Computed values

| Compound | Space group | observed | Method | Result |
|---|---|---|---|---|
| K3Fe(PO4)2 | P-3m1, #164 | - | r2SCAN+U shifted to the HSE06 gap | long-wavelength limit of the optical refractive index n_∞ 1.71; high-frequency dielectric constant 2.93; RI at 589 nm 1.76; long-wavelength refractive-index anisotropy 0.010; optical birefringence at 589 nm 0.009; constringence 17 |
| NiFeCrO4 spinel | P4_122, #91 | - | r2SCAN+U shifted to the HSE06 gap | long-wavelength limit of the optical refractive index n_∞ 2.22; high-frequency dielectric constant 4.94; RI at 589 nm 2.33; long-wavelength refractive-index anisotropy 0.001; optical birefringence at 589 nm 0.004; constringence 14 |
| Sr2TbInS5 | Cmc2_1, #36 | - | r2SCAN shifted to the HSE06 gap | long-wavelength limit of the optical refractive index n_∞ 2.34; high-frequency dielectric constant 5.48; RI at 589 nm 2.47; long-wavelength refractive-index anisotropy 0.016; optical birefringence at 589 nm 0.024; constringence 13 |
| vanadium(III) nitride (VN) | I4_1md, #109 | - | r2SCAN shifted to the HSE06 gap | long-wavelength limit of the optical refractive index n_∞ 5.44; high-frequency dielectric constant 29.6; RI at 589 nm 3.97; long-wavelength refractive-index anisotropy 0.744; optical birefringence at 589 nm 1.166; optical absorption edge at 1 μm⁻¹ (direct transitions only) 0.61 eV |
| SrAu2F8 | I-4, #82 | - | r2SCAN shifted to the HSE06 gap | long-wavelength limit of the optical refractive index n_∞ 1.65; high-frequency dielectric constant 2.74; RI at 589 nm 1.68; long-wavelength refractive-index anisotropy 0.137; optical birefringence at 589 nm 0.148; constringence 42 |
| BaCaBiI | R-3m | - | r2SCAN shifted to the HSE06 gap + spin-orbit coupling | long-wavelength limit of the optical refractive index n_∞ 2.48; high-frequency dielectric constant 6.15; RI at 589 nm 3.06; long-wavelength refractive-index anisotropy 0.053; optical birefringence at 589 nm 0.330; optical absorption edge at 1 μm⁻¹ (direct transitions only) 2.11 eV |
| NdSmGeBr2 | P3m1, #156 | - | r2SCAN+rVV10 shifted to the HSE06 gap | long-wavelength limit of the optical refractive index n_∞ 3.60; high-frequency dielectric constant 12.9; RI at 589 nm 2.21; long-wavelength refractive-index anisotropy 1.191; optical birefringence at 589 nm 1.497; optical absorption edge at 1 μm⁻¹ (direct transitions only) 0.75 eV |
| wadsleyite-type manganese(II) orthogermanate | - | Mn2GeO4 (high-pressure form, orthorhombic, Pbam): refractive index 2.04 (mean index) | r2SCAN+U shifted to the HSE06 gap | long-wavelength limit of the optical refractive index n_∞ 1.96; high-frequency dielectric constant 3.85; RI at 589 nm 2.02; long-wavelength refractive-index anisotropy 0.029; optical birefringence at 589 nm 0.036; optical absorption edge at 1 μm⁻¹ (direct transitions only) 3.30 eV |
| SrFe(TeO3)2 | C2/c, #15 | - | r2SCAN+U shifted to the HSE06 gap | long-wavelength limit of the optical refractive index n_∞ 1.90; high-frequency dielectric constant 3.60; RI at 589 nm 1.96; long-wavelength refractive-index anisotropy 0.112; optical birefringence at 589 nm 0.128; optical absorption edge at 1 μm⁻¹ (direct transitions only) 2.80 eV |
| C10H10F6N2PPd | P-1, #2 | - | r2SCAN+rVV10 shifted to the HSE06 gap | long-wavelength limit of the optical refractive index n_∞ 1.83; high-frequency dielectric constant 3.36; RI at 589 nm 1.96; long-wavelength refractive-index anisotropy 0.330; optical birefringence at 589 nm 0.527; optical absorption edge at 1 μm⁻¹ (direct transitions only) 2.55 eV |
| C6H18O8P2Zn | C2/c, #15 | - | r2SCAN+rVV10 shifted to the HSE06 gap | long-wavelength limit of the optical refractive index n_∞ 1.55; high-frequency dielectric constant 2.40; RI at 589 nm 1.56; long-wavelength refractive-index anisotropy 0.017; optical birefringence at 589 nm 0.018; constringence 72 |
| KDyP4O12 | C2/c | - | r2SCAN shifted to the HSE06 gap | long-wavelength limit of the optical refractive index n_∞ 1.61; high-frequency dielectric constant 2.58; RI at 589 nm 1.62; long-wavelength refractive-index anisotropy 0.027; optical birefringence at 589 nm 0.028; constringence 81 |
| SrMgSbBr | R-3m | - | r2SCAN+rVV10 shifted to the HSE06 gap | long-wavelength limit of the optical refractive index n_∞ 2.49; high-frequency dielectric constant 6.20; RI at 589 nm 2.78; long-wavelength refractive-index anisotropy 0.065; optical birefringence at 589 nm 0.141; optical absorption edge at 1 μm⁻¹ (direct transitions only) 2.84 eV |
| RbTlHfS3 | P2_1/m, #11 | - | r2SCAN+rVV10 shifted to the HSE06 gap | long-wavelength limit of the optical refractive index n_∞ 2.56; high-frequency dielectric constant 6.54; RI at 589 nm 2.83; long-wavelength refractive-index anisotropy 0.182; optical birefringence at 589 nm 0.276; optical absorption edge at 1 μm⁻¹ (direct transitions only) 2.29 eV |
| selenate jarosite RbFe3(SeO4)2(OH)6 | - | - | r2SCAN+U shifted to the HSE06 gap | long-wavelength limit of the optical refractive index n_∞ 1.80; high-frequency dielectric constant 3.26; RI at 589 nm 1.85; long-wavelength refractive-index anisotropy 0.043; optical birefringence at 589 nm 0.058; constringence 23 |
| Cs2KI3 | P-3m1, #164 | - | r2SCAN+rVV10 shifted to the HSE06 gap | long-wavelength limit of the optical refractive index n_∞ 1.71; high-frequency dielectric constant 2.92; RI at 589 nm 1.75; long-wavelength refractive-index anisotropy 0.005; optical birefringence at 589 nm 0.006; constringence 27 |
| Tl6OSe2 | C2/m, #12 | - | r2SCAN+rVV10 shifted to the HSE06 gap | long-wavelength limit of the optical refractive index n_∞ 3.68; high-frequency dielectric constant 13.5; RI at 589 nm 4.37; long-wavelength refractive-index anisotropy 0.325; optical birefringence at 589 nm 0.958; optical absorption edge at 1 μm⁻¹ (direct transitions only) 1.03 eV |
| PtC8H12S4 | P-1, #2 | - | r2SCAN+rVV10 shifted to the HSE06 gap | long-wavelength limit of the optical refractive index n_∞ 2.79; high-frequency dielectric constant 7.80; long-wavelength refractive-index anisotropy 2.053; optical birefringence at 589 nm 2.190; optical absorption edge at 1 μm⁻¹ (direct transitions only) 0.67 eV; calculated onset energy in excess of the band gap E_g 0.00 eV |
| Tl2CaCdCl6 | P4mm, #99 | - | r2SCAN+rVV10 shifted to the HSE06 gap | long-wavelength limit of the optical refractive index n_∞ 1.85; high-frequency dielectric constant 3.41; RI at 589 nm 1.89; long-wavelength refractive-index anisotropy 0.007; optical birefringence at 589 nm 0.008; constringence 31 |
| YMnCrO5 | P21/c | - | r2SCAN+U shifted to the HSE06 gap | long-wavelength limit of the optical refractive index n_∞ 2.53; high-frequency dielectric constant 6.38; RI at 589 nm 2.79; long-wavelength refractive-index anisotropy 0.321; optical birefringence at 589 nm 0.908; optical absorption edge at 1 μm⁻¹ (direct transitions only) 1.74 eV |
| indium(III) phosphite (In2(HPO3)3) | P6_3/m, #176 | - | r2SCAN shifted to the HSE06 gap | long-wavelength limit of the optical refractive index n_∞ 1.59; high-frequency dielectric constant 2.53; RI at 589 nm 1.61; long-wavelength refractive-index anisotropy 0.022; optical birefringence at 589 nm 0.022; constringence 61 |
| zinc monosulfide (ZnS) | P3m1, #156 | ZnS (phase not stated): electronic permittivity 5; ZnS (wurtzite, P63mc): size of the birefringence 0.004 (single crystal, at 1400 nm); ZnS (β, F-43m): refractive index 2.3 (300 K) | r2SCAN shifted to the HSE06 gap | long-wavelength limit of the optical refractive index n_∞ 2.28; high-frequency dielectric constant 5.21; RI at 589 nm 2.37; long-wavelength refractive-index anisotropy 0.005; optical birefringence at 589 nm 0.005; constringence 20 |
| Fr2AgCmF6 | Fm-3m, #225 | - | r2SCAN shifted to the HSE06 gap | long-wavelength limit of the optical refractive index n_∞ 1.60; high-frequency dielectric constant 2.57; RI at 589 nm 1.62; constringence 65; optical absorption edge at 1 μm⁻¹ (direct transitions only) 5.18 eV; calculated onset energy in excess of the band gap E_g 0.82 eV |
| K3Ce2ZrSe6 | C2/m | - | r2SCAN+rVV10 shifted to the HSE06 gap | long-wavelength limit of the optical refractive index n_∞ 2.62; high-frequency dielectric constant 6.84; RI at 589 nm 2.27; long-wavelength refractive-index anisotropy 0.541; optical birefringence at 589 nm 0.450; optical absorption edge at 1 μm⁻¹ (direct transitions only) 0.70 eV |
| MgSnF4 | Cmc2_1, #36 | - | r2SCAN shifted to the HSE06 gap | long-wavelength limit of the optical refractive index n_∞ 1.65; high-frequency dielectric constant 2.73; RI at 589 nm 1.68; long-wavelength refractive-index anisotropy 0.017; optical birefringence at 589 nm 0.018; constringence 33 |
| Tl2BaTa2O7 | I4/mmm, #139 | - | r2SCAN shifted to the HSE06 gap | long-wavelength limit of the optical refractive index n_∞ 2.23; high-frequency dielectric constant 4.96; RI at 589 nm 2.30; long-wavelength refractive-index anisotropy 0.015; optical birefringence at 589 nm 0.007; constringence 22 |
| C24H19NO5S | P1, #1 | - | r2SCAN+rVV10 shifted to the HSE06 gap | long-wavelength limit of the optical refractive index n_∞ 1.83; high-frequency dielectric constant 3.36; RI at 589 nm 1.90; long-wavelength refractive-index anisotropy 0.365; optical birefringence at 589 nm 0.434; constringence 17 |
| CsK2ScCl6 | R3, #146 | - | r2SCAN+rVV10 shifted to the HSE06 gap | long-wavelength limit of the optical refractive index n_∞ 1.60; high-frequency dielectric constant 2.57; RI at 589 nm 1.62; long-wavelength refractive-index anisotropy 0.003; optical birefringence at 589 nm 0.003; constringence 39 |
| C2H5N3O4S2 | P212121 | - | r2SCAN+rVV10 shifted to the HSE06 gap | long-wavelength limit of the optical refractive index n_∞ 1.71; high-frequency dielectric constant 2.92; RI at 589 nm 1.73; long-wavelength refractive-index anisotropy 0.158; optical birefringence at 589 nm 0.176; constringence 37 |
| barium selenate (BaSeO4) | I4_1/a, #88 | - | r2SCAN shifted to the HSE06 gap | long-wavelength limit of the optical refractive index n_∞ 1.73; high-frequency dielectric constant 3.01; RI at 589 nm 1.75; long-wavelength refractive-index anisotropy 0.010; optical birefringence at 589 nm 0.010; constringence 57 |
| Na2PmYS4 | P2/m, #10 | - | r2SCAN shifted to the HSE06 gap | long-wavelength limit of the optical refractive index n_∞ 2.22; high-frequency dielectric constant 4.93; RI at 589 nm 2.33; long-wavelength refractive-index anisotropy 0.116; optical birefringence at 589 nm 0.143; constringence 14 |
| K3PuBr7 | Cm, #8 | - | r2SCAN+rVV10 shifted to the HSE06 gap | long-wavelength limit of the optical refractive index n_∞ 1.94; high-frequency dielectric constant 3.75; long-wavelength refractive-index anisotropy 0.176; optical birefringence at 589 nm 1.297; optical absorption edge at 1 μm⁻¹ (direct transitions only) 1.21 eV; calculated onset energy in excess of the band gap E_g 0.10 eV |